First-principles data

At the ωB97M-V/SMD//B3LYP-D4 level, OH⁻ attack on a SiF3-Ge(GeH3)3 cluster representing SiGe with Si–Ge bond rupture in aqueous medium (3 additional explicit water molecules, 1 M etchant, associative mechanism) (remark: this method missed its lab check; no saddle was found, so a constrained structure stands in for it) shows a Gibbs free energy difference ΔG at 25 °C of transition state 1 (Si-O formation accompanied by H transfer) with respect to the sum of the isolated reactants of 37.4 kJ/mol.

According to RPBE, F at the Ir(111)/N-terminated wurtzite AlN(000-1) coincidence interface (area per solute 0.77 nm², supercell with 4:3 surface cells, rotation angle 30°, in-plane strains in AlN of 1% and 1%) (remark: the same calculation in r2SCAN missed its lab check; an idealized interface, with no sites tried inside the AlN; a lower, rearranged form isn't counted; a lower, rearranged form on a fracture surface isn't counted; the fracture surfaces are metastable; includes a transfer of charge that parted faces wouldn't have) has a Rice-Wang change in work of separation per solute atom, solute on the AlN fracture surface (negative if embrittling) of -1.28 eV.

According to LC-ωPBE-D3(BJ)/SMD//B3LYP-D4, the aqueous reaction of H3PO4 with B(OH)2-OSi(OH)3 (a model cluster for borosilicate glass) that breaks the B–O bond (1 further explicit water, etchant at 1 mol/L, associative path) (remark: this method missed its lab check; the change with temperature is unreliable) has a log₁₀(k_TST/s⁻¹) per bond (80 °C, [etchant] = 1 M) of 4.4 and a log₁₀(k_TST/s⁻¹) per bond (160 °C, [etchant] = 1 M) of 4.0.

According to rev-vdW-DF2//r²SCAN+rVV10, the etch step (*N)2(*NH)Si(OH) + HF(g) + HF(g) → (*N)(*NH)SiF(OH) + *NH + HF(g) (HF breaking the Si-N back bond (to *N), with a second HF as the proton's relay) on β-Si3N4(0001) with 6.0 OH and 6.0 NH per nm² (1.50 nm² cell) (remark: not checked against measurements; a better way to the gas may need less; the surface is metastable, as it has a lower form) has an E_des of the gaseous product of 0.54 eV.

According to binary-encounter-Bethe (BEB) theory on Hartree-Fock orbitals with an ωB97M-V threshold, gaseous Me-amd (name: the neutral radical of the N,N'-dimethylacetamidinato ligand) (remark: not checked against measurements) has a k_iz (Maxwellian, T_e = 2 eV) of 3e-16 m³/s, a k_iz (Maxwellian, T_e = 3 eV) of 2.3e-15 m³/s and a k_iz (Maxwellian, T_e = 5 eV) of 1.6e-14 m³/s.

At the r²SCAN level, SiGe (F-43m) with Zn on 6.25% of the Ge sites (1.5×10²¹ cm⁻³) (ordered alloy, periodic array of neutral dopants, at the undoped r2SCAN lattice, no spin-orbit coupling) (remark: not checked against measurements) shows a shift of the lowest VBM sublevel (doped − undoped) of -0.840 eV, a weight of the lowest split VBM level in the spectral function of 12 %, a doping-induced shift of the second-lowest sublevel of the split valence band edge of 0.378 eV and a spectral weight of the second-lowest sublevel of the split valence band edge of 86 %.

At the r²SCAN level, a free-standing (110) nanofilm (thickness 4.91 nm) of cubic Mo [Im-3m] (at 300 K, for charge transport in the [1-1-1] direction in a slab of 22 atomic planes) (remark: not checked against measurements) shows a ballistic conductance per unit width for a Fermi level shift of -0.2 eV of 71.8 G₀/nm, a ballistic conductance per unit width for a Fermi level shift of -0.1 eV of 74.3 G₀/nm, a ballistic conductance per unit width for a Fermi level shift of +0.1 eV of 79.6 G₀/nm and a ballistic conductance per unit width for a Fermi level shift of +0.2 eV of 85.3 G₀/nm.

According to transition-state theory with Eckart tunneling on PW6B95-D3(BJ)//ωB97X-D3(BJ), the homogeneous gas reaction in which BBr3 and BCl3 swap ligands to yield BBr2Cl and BBrCl2 (remark: not checked against measurements) has a log10 k_HPL at 100 °C (k in cm³/molecule/s) of -23.5, a log10 k_HPL at 200 °C (k in cm³/molecule/s) of -21.6, a log10 k_HPL at 300 °C (k in cm³/molecule/s) of -20.3 and a log10 k_HPL at 400 °C (k in cm³/molecule/s) of -19.4.

According to optB88-vdW//rev-vdW-DF2, SiH2I2(ads) → SiH2I(ads) + I(ads) on WSi2(112) (tetragonal, Si termination, Br precoverage 6.4 nm⁻²) (slab area 1.24 × 10⁻¹⁴ cm² per cell) (remark: the same calculation in rev-vdW-DF2 missed its lab check on clean surfaces' barriers; the layer has a lower arrangement that the search missed; the surface itself rearranges; the layer rearranges into a higher form than its reference, and a lower one may exist; it binds differently on the clean surface) has a difference in gas-referenced transition-state energy between the covered and clean surfaces (covered − clean) of 1.79 eV.

According to PBE0-D3(BJ)/SMD//B3LYP-D4, the forward reaction of the aqueous equilibrium SiF3(N(CH3)2) + H2O ⇌ CH3(NHCH3) + SiF3(OH) (un-ionized molecules at 1 M in pure water, without explicit solvation) (remark: checked against only a few measurements) has a ΔG_rxn at 25 °C of -46.5 kJ/mol.

According to LAK with a full core hole on r²SCAN geometries, an O atom (neighbours Ga at 1.77 Å (which has 4 O), Ga at 1.78 Å (4 O); 2.84 Å from the defect) at an O vacancy (charge +2; the missing O was bonded to 3 Ga; nearest metals Ga at 2.2 Å, Ga at 2.4 Å, Ga at 2.5 Å, Ga at 2.5 Å and Ga at 2.8 Å) in a-Ga-Zn-O (cation ratio Ga:Zn = 5:1) (smeared by 1 eV, energy axis anchored to the peak position measured for ZnO) (remark: such values missed their lab check; a learned potential made the glass; includes a lasting rearrangement of the glass) has a rising-edge energy at 0.25 Mb in the O K-edge absorption spectrum of 531.34 eV, a center of gravity of the O K-edge absorption from 528 to 548 eV of 538.32 eV, an energy position of peak 1 of 5 in the O K-edge X-ray absorption near-edge structure of 533.7 eV, an absorption peak position E_peak at the O K edge (peak 2 of 5) of 535.3 eV, an O K-edge XANES peak position (peak 3 of 5) of 540.6 eV and a photon energy of the 4th of 5 absorption maxima at the oxygen K edge of 542.7 eV.

According to transition-state theory on r²SCAN+rVV10, an isolated silver adatom on the (110) surface of copper subjected to 1.5% tensile biaxial strain (remark: not checked against measurements; the prefactor is assumed, and may be tenfold off) has a site-exchange rate per path with a top-layer atom, 25 °C of 15000 s⁻¹, a site-exchange rate per path with a top-layer atom, 100 °C of 600000 s⁻¹, a site-exchange rate per path with a top-layer atom, 250 °C of 4.2e+07 s⁻¹ and a site-exchange rate per path with a top-layer atom, 400 °C of 4.4e+08 s⁻¹.

At the GGA-PBEsol level, perovskite-type SrZrO3 in which gallium replaces 1 of the zirconium atoms and fluorine replaces 1 of the oxygen atoms in 8 formula units (zero-stress geometry in P1, lowest-energy atomic arrangement found, axes chosen so that a_pc ≤ b_pc ≤ c_pc) (remark: not checked against measurements) shows an a of 4.062 Å, a cell parameter along the b axis of 4.064 Å, a cell parameter along the c axis of 4.087 Å, a V/Z of 67.47 Å3, an average cation–anion–cation bond angle between linked octahedra of 156.0 ° and a largest absolute difference between a cell angle and 90° of 0.4 °.

According to rev-vdW-DF2, the reaction Ir(MeCp)(chd)* → Ir(chd)* + (MeCp)* on Ir(111) precovered with 5.6 NH per nm² (1.61 nm² cell, chd: 1,3-cyclohexadiene) (remark: the layer has a lower arrangement that the search missed; the search may have missed a lower arrangement of the layer; DFT didn't follow the whole path) has an Ir-C separation at the saddle point for the dissociating bond of 2.22 Å, an absolute value of the transition-state imaginary frequency, frozen slab of 56 cm^-1, a q_ads(TS), net Bader charge of -0.09 e and an E_ZPE(TS) − E_ZPE(IS) of -0.09 eV.

At the LAK + defect scattering theory level, the ruthenium vacancy paired with an interstitial nitrogen atom (V_Ru–N_i) in cubic RuAl [Pm-3m] (remark: not checked against measurements) shows a specific residual resistivity (dilute limit) of 10.1 μΩ cm per at.%.

According to B3LYP-D4/C-PCM, the second intermediate for Si-N bond breaking in wet etching of silicon nitride by aqueous HF2⁻ (cluster model Si(NH2)2(OH)-NHSiH3) (6 further explicit waters, etchant at 1 mol/L, associative path; at this point: adduct) has a distance between the central Si and the leaving N of 1.871 Å, a silicon–fluorine distance in the new bond of 1.714 Å and an angle between the newly formed bond and the leaving-group bond of 88 °.